compound; case; method; remark; rise of the departing fragment (at 135.95 fs) [Å]; rise of the departing fragment (at 174.29 fs) [Å]; rise of the departing fragment (at 211.62 fs) [Å]; rise of the departing fragment (at 248.35 fs) [Å]
hydroxylated monoclinic HfO2(001), with 7.6 bridging OH per nm², then modified (OH replaced by F: 0.9 per nm²); recoil ejection of Hf from the surface, kick along the outward normal to the Hf atom, which has 5 Hf-O and 1 Hf-F bonds to the surface and lies 1.75 Å below the highest atom, 1.06 nm² cell at 0 K, one trajectory after a recoil of 17.22 eV, the departing fragment being the kicked atoms with any ligands that hung on them, less any that have broken away; r²SCAN molecular dynamics; may be off, as the trajectory didn't conserve energy well; 3.51; 4.01; 4.50; 5.00